Computed values

When a Si dangling bond (backed by three Si, a centre of the Pb family) near the interface of SiO2 on Si0.75Ge0.25(110) strained to Si (0.9 Å into the Si0.75Ge0.25 from interface 1, total charge 0, reaction: Si• + H2S → Si-SH + H) is calculated with r²SCAN (remark: one path at one site in one model; the bonds that change differ from those named; the released atom ends up bonded, not free; the products have a lower arrangement; not checked against measurements), the energy change from the isolated neutral dangling bond and gaseous H2S to the final state is 0.41 eV.